{"compound": "gaseous CoI(CO)⁺", "system": "quartet, cation of: carbonyliodocobalt", "method": "ωB97X-D3(BJ)", "remark": "a ground state's spin is unsure", "distance between Co and I [Å]": 2.387, "distance between Co and C [Å]": 2.026, "carbon–cobalt–iodine angle [°]": 179}